Calculated properties

compound & symmetry & functional & mixing energy relative to WSeS and NbSeS in the C2/m structure [meV/atom] \\
\hline
W₅Nb₃Se₈S₈ & #1 & PBE+D3(BJ) & 7.376 \\